The band of the antisymmetric C-H stretch of CH3 bonded to N (the higher in wavenumber of 2 such; 2 modes per cell) at the reacting site before the step O-Hf(C5H5)(NMe2)(OH)* + H2O → O-Hf(C5H5)(OH)2* + HNMe2 (earlier: HfCp(NMe2)3 binds at O-H and loses NMe2 as HNMe2, then H2O replaces the grafted group's NMe2 with OH, releasing HNMe2) on α-cristobalite SiO2(101) with 4.9 single silanols per nm² (1.6 nm² cell) was studied in r2SCAN+rVV10 (remark: such values missed their lab check in r2SCAN+rVV10), where its harmonic wavenumber of the band's lowest mode equals 3084 cm-1 and its harmonic wavenumber of the band's highest mode equals 3095 cm-1.